Calculated properties

Q: What does LAK on r2SCAN geometries give for an O atom (bonded to 1 In and 2 Ga; 2.98 Å from the defect) at an O vacancy (charge 0; the missing O was bonded to 1 In and 2 Ga; nearest metals Ga at 1.7 Å, Ga at 1.8 Å, In at 2.6 Å, In at 3.2 Å and Zn at 3.5 Å) in a-InGaZnO (In:Ga:Zn = 2:3:1) (remark: such values missed their lab check; a learned potential made the glass)?
A: The nuclear quadrupole coupling constant C_Q of ¹⁷O is 3.90 MHz.

Q: What does HSE06 on r2SCAN geometries give for an O atom (bonded to 3 Ga; 2.60 Å from the defect) at interstitial H (charge -1; as H on metal; nearest metals Ga at 1.5 Å, Ga at 2.5 Å, Ga at 2.8 Å, Ga at 2.9 Å and Ga at 2.9 Å) in amorphous oxide of Ga and Zn in the atomic ratio 5:1 (remark: such values missed their lab check; a learned potential made the glass; usually not the lowest form at this charge; includes a lasting rearrangement of the glass)?
A: The nuclear quadrupole coupling constant C_Q of ¹⁷O is 6.61 MHz.

Task: estimate the HSE06 on r2SCAN geometries result for an O atom (bonded to 4 In; 3.95 Å from the defect) at interstitial H (charge +1; as a hydroxyl; nearest metals Zn at 2.4 Å, In at 2.8 Å, In at 2.8 Å, In at 2.9 Å and In at 3.2 Å) in amorphous oxide of In and Zn in the atomic ratio 2:1 (remark: such values missed their lab check; a learned potential made the glass).
Answer: nuclear quadrupole coupling constant C_Q of ¹⁷O -3.05 MHz

Task: estimate the HSE06 on r2SCAN geometries result for an O atom (bonded to 3 Ga at 1.85 to 1.87 Å) in amorphous oxide of Ga and Zn in the atomic ratio 1:1 (undefected host, quenched structure no. 5) (remark: such values missed their lab check; a learned potential made the glass).
Answer: nuclear quadrupole coupling constant C_Q of ¹⁷O 5.63 MHz

Q: What does r2SCAN give for an O atom (bonded to 2 In and 2 Ga at 1.84 to 2.29 Å) in amorphous oxide of In and Ga in the atomic ratio 1:2 (undefected host, quenched structure no. 3) (remark: such values missed their lab check; a learned potential made the glass)?
A: The nuclear quadrupole coupling constant C_Q of ¹⁷O is -3.54 MHz and the electric field gradient asymmetry parameter is 0.69.

Task: estimate the r2SCAN result for an O atom (bonded to 2 Ga and 1 Zn; 2.90 Å from the defect) at interstitial H (charge +1; as a hydroxyl; nearest metals Zn at 2.4 Å, Ga at 2.5 Å, Ga at 2.5 Å, In at 2.7 Å and In at 2.8 Å) in amorphous In-Ga-Zn oxide (In:Ga:Zn = 1:4:1) (remark: such values missed their lab check; a learned potential made the glass).
Answer: nuclear quadrupole coupling constant C_Q of ¹⁷O 5.27 MHz and electric field gradient asymmetry parameter 0.30

Task: estimate the r2SCAN result for an O atom (bonded to 1 In and 3 Zn; 3.46 Å from the defect) at an O vacancy with one H 2.3 Å away (charge -1; as H on metal; the missing O was bonded to 1 Ga and 3 Zn; the metals nearest to the vacant site are Ga at 1.5 Å, Zn at 1.7 Å, Zn at 1.7 Å, Zn at 2.6 Å and In at 3.4 Å) in a-InGaZnO (In:Ga:Zn = 1:3:6) (remark: such values missed their lab check; a learned potential made the glass; metals trap two of the electrons, and in HSE06 such forms are almost never as stable as charge +1).
Answer: nuclear quadrupole coupling constant C_Q of ¹⁷O -2.14 MHz and electric field gradient asymmetry parameter 0.35

Q: What does LAK on r2SCAN geometries give for an O atom (bonded to 3 In and 1 Zn; to 2 In and 2 Zn without the defect; 3.14 Å from the defect) at an O vacancy (charge 0; the missing O was bonded to 3 In and 1 Zn; nearest metals In at 1.8 Å, In at 2.0 Å, Zn at 2.5 Å, In at 2.7 Å and In at 3.5 Å) in amorphous oxide of In and Zn in the atomic ratio 1:3 (remark: such values missed their lab check; a learned potential made the glass; it may ionize in a larger cell)?
A: The nuclear quadrupole coupling constant C_Q of ¹⁷O is 2.12 MHz.

Q: What does LAK on r2SCAN geometries give for an O atom (bonded to 1 In, 1 Ga and 2 Zn; to 1 In, 1 Ga and 1 Zn without the defect; 3.97 Å from the defect) at interstitial H (charge +1; as a hydroxyl; nearest metals Ga at 2.5 Å, Ga at 2.5 Å, Zn at 2.9 Å, In at 3.0 Å and In at 4.0 Å) in a-InGaZnO (In:Ga:Zn = 1:2:1) (remark: such values missed their lab check; a learned potential made the glass; includes a lasting rearrangement of the glass)?
A: The nuclear quadrupole coupling constant C_Q of ¹⁷O is -2.47 MHz.

Task: estimate the r2SCAN result for an O atom (bonded to 2 In and 1 Ga; 2.57 Å from the defect) at an O vacancy holding one H (charge +1; as H on metal; the missing O was bonded to 4 In; nearest metals In at 2.1 Å, In at 2.1 Å, In at 2.4 Å, In at 2.5 Å and Ga at 3.4 Å) in amorphous In-Ga oxide (In:Ga = 2:1) (remark: such values missed their lab check; a learned potential made the glass).
Answer: nuclear quadrupole coupling constant C_Q of ¹⁷O 4.04 MHz and electric field gradient asymmetry parameter 0.49

Q: What does HSE06 on r2SCAN geometries give for an O atom (bonded to 1 In and 2 Ga; 2.60 Å from the defect) at an O vacancy holding two H (charge 0; as two H on metals; the missing O was bonded to 2 In and 1 Ga; nearest metals Ga at 1.7 Å, In at 2.2 Å, In at 2.2 Å, In at 3.6 Å and Ga at 3.7 Å) in amorphous oxide of In and Ga in the atomic ratio 1:1 (remark: such values missed their lab check; a learned potential made the glass)?
A: The nuclear quadrupole coupling constant C_Q of ¹⁷O is 5.77 MHz.

Q: What does HSE06 on r2SCAN geometries give for an O atom (bonded to 2 Ga and 2 Zn; 3.30 Å from the defect) at an O vacancy (charge 0; the missing O was bonded to 1 In, 1 Ga and 1 Zn; nearest metals Ga at 1.7 Å, Zn at 1.7 Å, In at 2.2 Å, In at 3.0 Å and Zn at 3.3 Å) in a-InGaZnO (In:Ga:Zn = 2:1:3) (remark: such values missed their lab check; a learned potential made the glass)?
A: The nuclear quadrupole coupling constant C_Q of ¹⁷O is -2.76 MHz.

Task: estimate the r2SCAN result for an O atom (bonded to 2 In and 2 Zn; 2.92 Å from the defect) at an O vacancy (charge 0; the missing O was bonded to 3 Zn; nearest metals Zn at 1.5 Å, Zn at 1.7 Å, Zn at 1.7 Å, Zn at 2.9 Å and Zn at 3.2 Å) in amorphous oxide of In and Zn in the atomic ratio 1:2 (remark: such values missed their lab check; a learned potential made the glass).
Answer: nuclear quadrupole coupling constant C_Q of ¹⁷O 4.40 MHz and electric field gradient asymmetry parameter 0.78

Q: What does HSE06 on r2SCAN geometries give for an O atom (bonded to 1 In, 1 Ga and 2 Zn; 2.96 Å from the defect) at an O vacancy holding one H (charge -1; as H on metal; the missing O was bonded to 2 Ga and 2 Zn; nearest metals Ga at 1.6 Å, Zn at 1.7 Å, Zn at 2.0 Å, Ga at 2.5 Å and Zn at 3.4 Å) in a-InGaZnO₄ (cooling rate 3 K/ps) (remark: such values missed their lab check; a learned potential made the glass; it may ionize in a larger cell; metals trap two of the electrons, and in HSE06 such forms are almost never as stable as charge +1)?
A: The nuclear quadrupole coupling constant C_Q of ¹⁷O is 2.54 MHz.

Q: What does HSE06 on r2SCAN geometries give for an O atom (bonded to 3 Ga at 1.82 to 1.94 Å) (the lower in coupling of 2 such) in amorphous Ga2O3 (defect-free, quenched sample 8) (remark: such values missed their lab check; a learned potential made the glass)?
A: The nuclear quadrupole coupling constant C_Q of ¹⁷O is 4.44 MHz.

Q: What does HSE06 on r2SCAN geometries give for an O atom (bonded to 3 Ga; 2.39 Å from the defect) at interstitial H (charge +1; as a hydroxyl; nearest metals Ga at 2.4 Å, Ga at 2.5 Å, Ga at 2.6 Å, Ga at 2.8 Å and Ga at 3.1 Å) in amorphous In-Ga oxide (In:Ga = 1:5) (remark: such values missed their lab check; a learned potential made the glass; includes a lasting rearrangement of the glass)?
A: The nuclear quadrupole coupling constant C_Q of ¹⁷O is 6.20 MHz.